Calculated properties

Sr2GaSiP [P21/m], O on P's site
functional: HSE06
remark: further charges may be stable
E(0/+1) - E_VBM: 0.43 eV
donor ionization energy (0/+1): 0.01 eV

Nd2Ti2O5S2 [I4/mmm], self-trapped hole polaron
functional: r2SCAN
remark: no self-trapped carrier was found
energy gain upon self-trapping: 0.00 eV

Ag7TaS6 [Pc], Sr on Ag's site, site 2a at 0.83 0.34 0.57
functional: HSE06
E(0/+1) - E_VBM: 1.67 eV
donor ionization energy (0/+1): 0.02 eV

KPuBr4 [C2/m]
functional: HSE06
calculated 1L band gap: 3.10 eV

intermetallic Ca2IrGa [R3m]
functional: r2SCAN+rVV10
ΔH_f: -0.49 eV atom⁻¹

Ta2N [P-31m], dilute Fe solute
functional: r2SCAN
remark: it replaces Ta
solution energy referenced to the solute chemical potential at saturation: 1.61 eV
solute-induced volume change: -2.7 Å³ per solute atom
impurity magnetic moment: 3.0 μB

Ba3Mn2PtO9 (barium manganese platinum oxide) [R-3m], (01-12) slab, half a plane of O termination above Ba
functional: r2SCAN+U
empty surface state depth below E_C: 0.38 eV
isotropic part of the surface stress tensor (positive for tension): 0.5 N/m

GeSb4S7 [P21/m], antisite S on the Ge sublattice (S_Ge)
functional: r2SCAN+rVV10 with HSE06 band edges
remark: further charges may be stable
E(0/+2) - E_VBM: 0.26 eV
E_CBM - E(0/+2): 1.37 eV